Calculated properties

compound	system	theory	remark	thermochemical threshold at 0 K [eV]
electron-impact ion-pair formation from gas-phase CF₃CH=CHCF₃ giving CF₃CHCCF₃⁺ and H⁻	parent molecule: (E)-1,1,1,4,4,4-hexafluoro-2-butene	r²SCAN-D4//ωB97X-D3(BJ)	not checked against measurements	13.71
the gas-phase dissociative electron attachment e⁻ + ZnBr → Zn + Br⁻	-	r²SCAN-D4//ωB97X-D3(BJ)	not checked against measurements	-1.44
gas-phase dissociative electron attachment e⁻ + PH(iPr) → PH⁻ + iPr	-	r²SCAN-D4//ωB97X-D3(BJ)	not checked against measurements	1.47
the gas-phase dissociative ionization e⁻ + HfCp(OH)2 → HfCp(OH) + OH⁺ + 2 e⁻	-	ωB97M-V//ωB97X-D3(BJ)	not checked against measurements; spin-contaminated	18.42
the gas-phase dissociative electron attachment e⁻ + Si(iBu)Cl3 → Si(iBu)Cl2⁻ + Cl	-	ωB97M-V//ωB97X-D3(BJ)	not checked against measurements	2.54
reaction BF₃(py)(g) + e⁻ → BF₂(py)(g) + F⁻(g)	py: pyridine	ωB97M-V//ωB97X-D3(BJ)	not checked against measurements	2.41
gas-phase ion-pair dissociation e⁻ + PHBr → PH⁺ + Br⁻ + e⁻	-	CCSD(T)//ωB97X-D3(BJ)	not checked against measurements	9.50
the gas-phase dissociative ionization e⁻ + MoS3 → MoS2 + S⁺ + 2 e⁻	-	ωB97M-V//ωB97X-D3(BJ)	not checked against measurements	14.38
the gas-phase dissociative electron attachment e⁻ + AlFBr2 → AlBr2 + F⁻	-	B2GP-PLYP-D3(BJ)//ωB97X-D3(BJ)	not checked against measurements	3.12
the gas-phase dissociative ionization e⁻ + MgMe(OH) → MgMe⁺ + OH + 2 e⁻	-	PBE0-D3(BJ)//ωB97X-D3(BJ)	not checked against measurements	11.18
the gas-phase dissociative ionization e⁻ + MnI(CO)5 → MnI(CO)4 + CO⁺ + 2 e⁻	-	r²SCAN-D4//ωB97X-D3(BJ)	not checked against measurements	15.27
gas-phase ion-pair formation e⁻ + SiH2(vinyl) → SiH2⁻ + C2H3⁺ + e⁻	-	PBE0-D3(BJ)//ωB97X-D3(BJ)	not checked against measurements	10.81
gas-phase EI fragmentation pathway Fe(O₂CH)₂ + e⁻ → [Fe(O₂CH)]⁺ + O₂CH + 2e⁻	-	PBE0-D3(BJ)//ωB97X-D3(BJ)	not checked against measurements	12.19
polar dissociation of an isolated MgCl(NCO) molecule to MgCl⁺ and NCO⁻ by electron impact	-	B2GP-PLYP-D3(BJ)//ωB97X-D3(BJ)	not checked against measurements	8.96
gas-phase ion-pair dissociation e⁻ + WI₃ → WI₂⁺ + I⁻ + e⁻	-	CCSD(T)//ωB97X-D3(BJ)	not checked against measurements	7.68
Hf(NH₂)₃ + Cl⁻ channel of DEA to gaseous HfCl(NH₂)₃	-	ωB97M-V//ωB97X-D3(BJ)	not checked against measurements	1.97